clean W(110), Mo(CO)6 adsorbed on a full inhibitor layer of acetylacetone (enol) (bound by Hacac → C5H7O2* + ½ H2; 2.7 per nm²), 1.48 nm² cell / r2SCAN+rVV10 (remark: not checked against measurements) / E_ads of the molecule (negative = bound) -0.43 eV
amorphous SiO2 with 4.1 OH per nm², Si3H8 adsorbed, 1.45 nm² cell / r2SCAN+rVV10 (remark: not checked against measurements; one patch of a glass that a learned potential made; the slab has a lower form) / E_ads of the molecule (negative = bound) -0.65 eV
bare TiN(100), bis(cyclopentadienyl)ruthenium adsorbed on a full inhibitor layer of acetylacetone (enol) (bound by Hacac → C5H7O2* + ½ H2; 3.4 per nm²), less one molecule per cell,, 1.78 nm² cell / r2SCAN+rVV10 (remark: not checked against measurements) / E_ads of the molecule (negative = bound) -0.56 eV
clean Cu(111), bis(ethylcyclopentadienyl)ruthenium adsorbed, 0.88 nm² cell / rev-vdW-DF2//r2SCAN+rVV10 (remark: this method missed its lab check on desorption) / E_ads of the molecule (negative = bound) -0.88 eV
hydroxylated m-ZrO₂(1̄11) with 4.5 bridging OH/nm², trichloro(cyclopentadienyl)hafnium adsorbed, 1.33 nm² cell / HSE06-D3(BJ)//r2SCAN+rVV10 (remark: not checked against measurements; includes a rearrangement of the surface) / E_ads of the molecule (negative = bound) -3.31 eV
OH-terminated 4H-SiC(0001) (one OH per surface Si atom), RuO4 adsorbed, 0.98 nm² cell / optB88-vdW//r2SCAN+rVV10 (remark: not checked against measurements; an electron probably moves on adsorption; on the hexagonally stacked one of this polytype's two terraces) / E_ads of the molecule (negative = bound) -0.40 eV
2×1 reconstruction of the Si₀.₅Ge₀.₅ (100) surface terminated with one hydrogen per dimerized atom, butanethiol adsorbed, 1.22 nm² cell / optB88-vdW//r2SCAN+rVV10 (remark: not checked against measurements; one random arrangement of the alloy) / E_ads of the molecule (negative = bound) -0.51 eV
clean Ru(0001), bis(ethylcyclopentadienyl)ruthenium adsorbed on a full inhibitor layer of hexanethiol (bound by HexSH → C6H13S* + ½ H2; 5.7 per nm²), less one molecule per cell,, 1.57 nm² cell / optB88-vdW//r2SCAN+rVV10 (remark: not checked against measurements) / E_ads of the molecule (negative = bound) -0.76 eV
OH-terminated amorphous Al₂O₃ (7.2 OH nm⁻²), PH3 adsorbed, 1.11 nm² cell / rev-vdW-DF2//r2SCAN+rVV10 (remark: not checked against measurements; includes a surface proton's move; one patch of a glass that a learned potential made; the slab has a lower form) / E_ads of the molecule (negative = bound) -0.44 eV
OH-terminated amorphous Ta₂O₅ (4.7 OH nm⁻²), tricarbonyl(trimethylenemethane)ruthenium adsorbed on a full inhibitor layer of butanethiol (bound by BuSH + OH* → C4H9S* + H2O; 3.1 per nm²), less one molecule per cell,, 1.27 nm² cell / r2SCAN+rVV10 (remark: not checked against measurements; one patch of a glass that a learned potential made; the slab has a lower form) / E_ads of the molecule (negative = bound) -0.98 eV
clean Mo(110), dicarbonyl(methylcyclopentadienyl)(nitrosyl)molybdenum adsorbed on a full inhibitor layer of (dimethylamino)trimethylsilane (bound by SiMe3(NMe2) → SiC5H14N* + ½ H2; 2.0 per nm²), less one molecule per cell,, 1.54 nm² cell / rev-vdW-DF2//r2SCAN+rVV10 (remark: not checked against measurements; the adsorbed molecule has taken so much charge that it has all but reacted) / E_ads of the molecule (negative = bound) -6.23 eV
a-Si₃N₄ with an areal density of 4.3 per nm² for NH₂ and 4.3 per nm² for NH, bis(ethylcyclopentadienyl)ruthenium adsorbed on a full inhibitor layer of butyltrihydroxysilane (bound by Si(nBu)(OH)3 + NH2* → SiC4H11O3* + NH3; 3.4 per nm²), less one molecule per cell,, 1.16 nm² cell / rev-vdW-DF2//r2SCAN+rVV10 (remark: not checked against measurements; one patch of a glass that a learned potential made; the reference layer relaxed to a lower form; the slab has a lower form) / E_ads of the molecule (negative = bound) -1.20 eV
OH-terminated amorphous TiO₂ (4.1 OH nm⁻²), H2O adsorbed on a full inhibitor layer of acetylacetone (enol) (bound by Hacac + OH* → C5H7O2* + H2O; 2.0 per nm²), 1.46 nm² cell / optB88-vdW//r2SCAN+rVV10 (remark: r2SCAN+rVV10 missed its lab check on layers' densities and losses; one patch of a glass that a learned potential made) / E_ads of the molecule (negative = bound) -0.71 eV
amorphous HfO2 with 6.7 OH per nm², bis(cyclopentadienyl)dimethylhafnium adsorbed on a full inhibitor layer of acetic acid (bound by AcOH + OH* → C2H3O2* + H2O; 6.7 per nm²), 1.19 nm² cell / optB88-vdW//r2SCAN+rVV10 (remark: not checked against measurements; one patch of a glass that a learned potential made) / E_ads of the molecule (negative = bound) -1.02 eV
model native oxide of Cu: Cu₂O(100), bridging OH coverage 5.6 per nm², bis(ethylcyclopentadienyl)ruthenium adsorbed on a full inhibitor layer of (dimethylamino)trimethylsilane (bound by SiMe3(NMe2) + H* → SiC3H9* + C2H7N; 2.8 per nm²), 1.43 nm² cell / r2SCAN+rVV10 (remark: not checked against measurements) / E_ads of the molecule (negative = bound) -0.68 eV
bare WC(0001), ending in W, MoCl5 adsorbed, 0.88 nm² cell / r2SCAN+rVV10 (remark: not checked against measurements; a lower, reacted state exists; the adsorbed molecule has a nearly broken bond) / E_ads of the molecule (negative = bound) -6.48 eV